First-principles data

r²SCAN run on tetragonal SrScGe (I4/mmm), no spin finished: formation enthalpy = -0.70 eV/atom
r²SCAN run on orthorhombic BiRu2O7 (I2_12_12_1) finished: formation enthalpy = -0.98 eV/atom
r²SCAN run on PbTi2O6 (C2/m) finished: formation enthalpy = -2.52 eV/atom
r2SCAN+U run on monoclinic Fe7Si4O16 (P2_1/c) finished: formation enthalpy = -2.25 eV/atom
r2SCAN+rVV10 run on Ba2HOI (Cmme) finished: formation enthalpy = -2.06 eV/atom
r2SCAN+rVV10 run on ZnCr2F12 (P-1) finished: formation enthalpy = -2.49 eV/atom
r²SCAN run on Ti10CrSb5 (I422) finished: formation enthalpy = -0.50 eV/atom
r²SCAN run on hexagonal BaRh3Sn2 (P6/mmm) finished: formation enthalpy = -0.59 eV/atom